First-principles data

When GeRb2Te5 (I4/mcm) is calculated with r²SCAN+rVV10, the average volume per atom is 35.6 Å³/atom.
When Ce3U2O10 (Immm) is calculated with r²SCAN+U, the average volume per atom is 13.7 Å³/atom.
We ran r²SCAN+U on Cr2O6Os (P4_2/mnm) and found that its average volume per atom is 10.1 Å³/atom.
When Al2Gd2Mg (P4/mbm) is calculated with r2SCAN meta-GGA, the average volume per atom is 25.1 Å³/atom.
We ran r2SCAN meta-GGA on CrO7WZn (P2_1) and found that its average volume per atom is 16.4 Å³/atom.
We ran r2SCAN meta-GGA on InPt4Rb3Tl2 (Cmmm) and found that its average volume per atom is 29.3 Å³/atom.
We ran DFT (PBE) on Sc5Tl3 (P6_3/mcm) and found that its average volume per atom is 24.3 Å³/atom.
We ran r²SCAN+rVV10 on As2KTe (C2/m) and found that its average volume per atom is 31.9 Å³/atom.
We ran r²SCAN+rVV10 on AlCaInTe4 (I-4) and found that its average volume per atom is 35.4 Å³/atom.
When VN2 (I4/mcm) is calculated with r2SCAN meta-GGA, the average volume per atom is 7.6 Å³/atom.
When LuPbS2 (R-3m) is calculated with r2SCAN meta-GGA, the average volume per atom is 24.8 Å³/atom.
When HeCo2F6 (C2) is calculated with r²SCAN+U, the average volume per atom is 12.2 Å³/atom.